{"formula": "Rb2NaBiF6", "sg": "Fm-3m", "xc": "HSE06", "magnetic moment [μB per atom]": 0.00}
{"formula": "Pb2MgZnTe4", "sg": "P3m1", "xc": "r2SCAN+rVV10", "magnetic moment [μB per atom]": 0.00}